First-principles data

SevenNet-l3i5 (machine-learned potential) predicts that Pb2TeSeO6 (space group Pm) (uniaxial [010] strain of -1%) has a V/N of 17.5 A^3/atom.